rev-vdW-DF2 gives CH3CH2CH2CH2* on Ru(10-15) a shortest adsorbate-to-substrate C–Ru bond distance of 2.17 Å, a shortest adsorbate-to-substrate H–Ru bond distance of 1.85 Å, a max. C-C bond length (adsorbate) of 1.53 Å and a C–H bond length in the adsorbate of 1.21 Å.